When KBi (Pmma) is calculated with vdW-DF-cx, the formation energy from the elements is -0.37 eV atom⁻¹.

We ran r2SCAN on AgHg2AsCl2 (I-42d) and found that its formation energy from the elements is -0.45 eV atom⁻¹.

We ran PBEsol on Ba2HfSnO6 (Fm-3m) and found that its formation energy from the elements is -2.88 eV atom⁻¹.

We ran r²SCAN+rVV10 on rubidium tin trichloride (RbSnCl3) (Pna21) and found that its formation energy from the elements is -1.66 eV atom⁻¹.